DFT results

formula & space group & functional & spin-splitting energy ΔE (VB) [meV] & valence-band spin-splitting coefficient α [eV Å] & conduction band spin-splitting energy [meV] & linear spin-splitting coefficient of the conduction band [eV Å] \\
\hline
Cs1 F3 Na1 Rb1 & P2₁/m & r2SCAN+SOC & 0.00 & 0.00 & 0.00 & 0.00 \\
C4H9Cl3Sn & P21/m & r2SCAN+SOC & 0.00 & 0.00 & 0.00 & 0.00 \\